| crystal | symmetry | system | theory | result |
|---|---|---|---|---|
| HfV2B6 | P-31m | - | DFT-r2SCAN | DOS within ~0.4 eV of EF 0.391 states/eV per atom |
| CoNi3Al4 | Pmmm | Li substituting for Ni (site 2 of 2), 1 in 12 | DFT-PBEsol | DOS within ~0.4 eV of EF 0.472 states/eV per atom; spin polarisation near the Fermi level 0.81 %; total magnetization of the cell 0.668 Bohr magnetons; maximum local spin moment 0.180 Bohr magnetons |
| Hf-Ir-Al compound HfIrAl5 | P4/mmm | tantalum at the hafnium position, substitution level 1/4 | DFT-r2SCAN | DOS within ~0.4 eV of EF 0.341 states/eV per atom |
| Cu-Ru-Nb-Ir compound Cu6Ru6Nb3Ir | P3m1 | - | DFT (LDA) | DOS within ~0.4 eV of EF 0.683 states/eV per atom |
| Co-Ni-Cu-Al compound CoNi2Cu3Al6 | Cmmm | - | DFT-PBEsol | DOS within ~0.4 eV of EF 0.323 states/eV per atom; spin polarisation near the Fermi level -1.32 %; modulus of rigidity (Hill average) 67.82 GPa; Young's modulus E in the Hill approximation 177.5 GPa; maximum local spin moment 0.115 Bohr magnetons; isotropic Poisson ratio (VRH) 0.309 |
| Au-Ag-In compound Au3Ag2In | Pmmn | neutral gold on the silver site, supercell of 24 atoms | DFT-HSE06 | DOS within ~0.4 eV of EF 0.225 states/eV per atom |
| Sr-Cu-Zn compound Sr3Cu3Zn8 | Immm | aluminum at the zinc position (4-fold site), 12.5% Al doping | DFT-PBEsol | DOS within ~0.4 eV of EF 0.437 states/eV per atom |
| beta-TiCu4 (1 0 0) surface | - | 6.7 Å slab | HISS | DOS within ~0.4 eV of EF 0.362 states/eV per atom |
| Ta-Ru-Zn compound Ta4Ru5Zn | P4/mmm | neutral zinc vacancy defect, supercell of 40 atoms | r²SCAN+SOC | DOS within ~0.4 eV of EF 0.768 states/eV per atom |
| Ga4AlAsSb4 | R3m | germanium at the gallium position (site 4 of 4), 25% Ge doping | OFR2 | DOS within ~0.4 eV of EF 0.214 states/eV per atom |
| Sr2Pd4P3Sb | P-4m2 | Cd substituting for Sb, 1 in 4 | HISS | DOS within ~0.4 eV of EF 0.362 states/eV per atom |
| HfZr3CN3 | Pm-3m | neutral nitrogen vacancy defect, supercell of 32 atoms | DFT-PBEsol | DOS within ~0.4 eV of EF 0.304 states/eV per atom |
| rock-salt HfN | Fm-3m | Rh substituting for Hf, 1 in 16 | LDA+U | DOS within ~0.4 eV of EF 0.405 states/eV per atom; total magnetization of the cell 0.075 Bohr magnetons; maximum local spin moment 0.050 Bohr magnetons |
| Ta2Nb4C3N3 | P-3m1 | - | SG4 | DOS within ~0.4 eV of EF 0.325 states/eV per atom |
| hafnium tantalum carbide HfTa3C3 | R3m | titanium at the tantalum position (site 3 of 3), substitution level 1/12 | DFT-HSE06 | DOS within ~0.4 eV of EF 0.318 states/eV per atom |
| CuTiGe | Pnma | - | DFT-r2SCAN | DOS within ~0.4 eV of EF 0.587 states/eV per atom |